Computed values

| Compound | Space group | Functional | Remark | Enthalpy of mixing ΔH_mix from the I4/mmm end members Mg₅Zr₄ and Mg₅Ta₄ [meV per atom] |
|---|---|---|---|---|
| Mg₅Zr₃Ta | Imm2, no. 44 | AM05 | doubtful: it includes the strain energy of another functional's geometry | 11.50 |
| Mg5ZrTa3 | Imm2 | r2SCAN+rVV10 | doubtful: it includes the strain energy of another functional's geometry | 5.838 |